Q: What does r²SCAN+rVV10 give for a free-standing (011) film of 8 cation layers cut from polar orthorhombic (Pca21) ZrO2 (polar axis c, with 1 × (O replaced by NH) on each face per 38 Å² cell) (remark: not checked against measurements; it may have no barrier to the lower form; only metastable)?
A: The mean cation q_Bader (cation layer 7 from the +P face) is 2.63 e and the mean cation q_Bader (cation layer 8 from the +P face) is 2.58 e.